## Co₅Pt₂Fe₇ (P4/mmm), at a pressure of 3 GPa
r2SCAN results
density of states N(E) averaged over approximately EF ± 0.4 eV: 0.521 states/eV per atom
spin polarisation of the electronic states near the Fermi level: -51.53 %
maximum spin magnetic moment on a single atom: 3.082 μ_B